Calculated properties

Crystal & System & Functional & Remark & Energy relative to the polar Pca21 phase [meV per formula unit] \\
\hline
tetragonal Hf$_{0.5}$Zr$_{0.5}$O$_{2}$ (P42/nmc) with cation sites 6.25% occupied by Y and O sites 1.56% vacant for compensation and 3.12% vacant uncompensated & stress-free, one quasi-random Hf15Zr15Y2O61 cell & PBEsol & the same calculation in r2SCAN+rVV10 missed its lab check & 3.9 \\
monoclinic (P21/c) HfO2 with Gd on 6.25% of the cation sites, Si on 3.12% of the cation sites and compensating vacancies on 1.56% of the O sites & stress-free, one quasi-random Hf29Gd2SiO63 cell & r2SCAN & not checked against measurements & -47.3 \\
monoclinic P21/c HfO$_{2}$ with 12.5% cation-site In doping and 3.12% of O sites vacant for charge compensation & stress-free, one quasi-random Hf28In4O62 cell & r2SCAN+rVV10 & not checked against measurements & -38.1 \\
Hf$_{0.5}$Zr$_{0.5}$O$_{2}$:N in the monoclinic P21/c phase, N on 9.38% of the anion sublattice, compensating V_O on 4.69% of sites & stress-free, one quasi-random Hf16Zr16O55N6 cell & HSE06 on r2SCAN+rVV10 geometries & not checked against measurements; a more distorted form of the stress-free polar phase is lower & -87.5 \\
HfO$_{2}$ in the tetragonal P42/nmc structure with La replacing 3.12% of the cations and F replacing 1.56% of the anions & stress-free, one quasi-random Hf31LaO63F cell & HSE06 on r2SCAN+rVV10 geometries & the same calculation in r2SCAN+rVV10 missed its lab check & 67.6 \\
Si-doped t-Hf$_{0.5}$Zr$_{0.5}$O$_{2}$ (P42/nmc, 6.25% Si on cation sites) & stress-free, one quasi-random Hf15Zr15Si2O64 cell & PBEsol & the same calculation in r2SCAN+rVV10 missed its lab check; the tetragonal cell is distorted, and is tetragonal only on average & -18.3 \\
Sc/Ta co-doped tetragonal HfO$_{2}$ (P42/nmc) with 3.12% Sc and 3.12% Ta on the cation sites & stress-free, one quasi-random Hf30ScTaO64 cell & r2SCAN+rVV10 & this method missed its lab check & 78.4 \\
monoclinic P21/c phase of HfO$_{2}$ with 1.56% uncompensated vacancies on the O sublattice & stress-free, Hf32O63 cell & PBEsol & not checked against measurements & -55.1 \\
non-polar orthorhombic (Pbcn) ZrO2 with Sc on 12.5% of the cation sites and Nb on 12.5% of the cation sites & stress-free, one quasi-random Zr24Sc4Nb4O64 cell & r2SCAN+rVV10 & not checked against measurements & 72.4 \\
Si-doped t-ZrO$_{2}$ (P42/nmc, 6.25% Si on cation sites) & stress-free, one quasi-random Zr30Si2O64 cell & HSE06 on r2SCAN+rVV10 geometries & the same calculation in r2SCAN+rVV10 missed its lab check & -31.5 \\
Si-doped monoclinic HfO$_{2}$ (P21/c, 12.5% of cation sites) with the dopants successively filling adjacent cation planes perpendicular to the a axis of the polar phase & stress-free, Hf28Si4O64 cell & r2SCAN & not checked against measurements & -38.8 \\
Gd/Nb-codoped ZrO$_{2}$ in the antipolar Pbca phase, 6.25 cation% Gd and 6.25 cation% Nb & stress-free, one quasi-random Zr28Gd2Nb2O64 cell & r2SCAN+rVV10 & not checked against measurements & -13.1 \\
N:Hf$_{0.5}$Zr$_{0.5}$O$_{2}$ (antipolar Pbca, N on 3.12% of anion sites, compensating V_O on 1.56% of O sites) & stress-free, one quasi-random Hf16Zr16O61N2 cell & PBEsol & not checked against measurements & -10.5 \\
tetragonal (P42/nmc) HfO2 with Sn on 25% of the cation sites & stress-free, one quasi-random Hf24Sn8O64 cell & LDA & the same calculation in r2SCAN+rVV10 missed its lab check; the tetragonal cell is distorted, and is tetragonal only on average & 40.4 \\
monoclinic P21/c Hf$_{0.5}$Zr$_{0.5}$O$_{2}$ with 6.25% cation-site Cr doping and 1.56% of O sites vacant for charge compensation & stress-free, one quasi-random Hf15Zr15Cr2O63 cell & HSE06 on r2SCAN+rVV10 geometries & not checked against measurements & -66.4 \\
silicon-substituted tetragonal ZrO$_{2}$ (P42/nmc) with a cation doping level of 12.5% and sequential dopant filling of adjacent cation layers parallel to (100) of the ferroelectric phase & stress-free, Zr28Si4O64 cell & HSE06 on r2SCAN+rVV10 geometries & the same calculation in r2SCAN+rVV10 missed its lab check; the tetragonal cell is distorted, and is tetragonal only on average & -58.3 \\
tetragonal HfO$_{2}$ in P42/nmc with Ta at 12.5% of the cation sites and cation vacancies at 3.12% of the cation sites for charge neutrality & stress-free, one quasi-random Hf27Ta4O64 cell & PBEsol & the same calculation in r2SCAN+rVV10 missed its lab check; the tetragonal cell is distorted, and is tetragonal only on average & 43.4 \\
(La,W)-codoped HfO$_{2}$ in the non-polar Pbcn phase, with La on 6.25% and W on 3.12% of cation sites & stress-free, one quasi-random Hf29La2WO64 cell & r2SCAN+rVV10 & not checked against measurements & 52.0 \\
Pb-doped orthorhombic Pbcn HfO$_{2}$ with 9.38% of cation sites doped and charge-compensating O vacancies on 4.69% of O sites & stress-free, one quasi-random Hf29Pb3O61 cell & HSE06 on r2SCAN+rVV10 geometries & not checked against measurements & 21.6 \\
tetragonal P42/nmc phase of Hf$_{0.5}$Zr$_{0.5}$O$_{2}$ with La (6.25% of cation sites) and Ti (3.12% of cation sites), charge-balanced by vacancies on 1.56% of the O sublattice & stress-free, one quasi-random Zr15Hf14La2TiO63 cell & LDA & the same calculation in r2SCAN+rVV10 missed its lab check & -5.3 \\
monoclinic (P21/c) ZrO2 with Gd on 3.12% of the cation sites, Ga on 3.12% of the cation sites and compensating vacancies on 1.56% of the O sites & stress-free, one quasi-random Zr30GdGaO63 cell & HSE06 on r2SCAN+rVV10 geometries & not checked against measurements & -54.5 \\
antipolar orthorhombic (Pbca) Hf0.5Zr0.5O2 with Er on 18.8% of the cation sites and compensating vacancies on 4.69% of the O sites & stress-free, one quasi-random Hf13Zr13Er6O61 cell & HSE06 on r2SCAN+rVV10 geometries & not checked against measurements; the polar phase is strongly distorted; a more distorted form of the stress-free polar phase is lower; the antipolar phase is strongly distorted; a more distorted form of the stress-free antipolar phase is lower & -20.3 \\
HfO$_{2}$ in the tetragonal P42/nmc structure with Al replacing 3.12% of the cations and F replacing 1.56% of the anions & stress-free, one quasi-random Hf31AlO63F cell & LDA & the same calculation in r2SCAN+rVV10 missed its lab check; the tetragonal cell is distorted, and is tetragonal only on average & 49.1 \\
antipolar orthorhombic (Pbca) ZrO2 with Al on 6.25% of the cation sites and Ta on 6.25% of the cation sites & stress-free, one quasi-random Zr28Al2Ta2O64 cell & LDA & not checked against measurements & 3.2 \\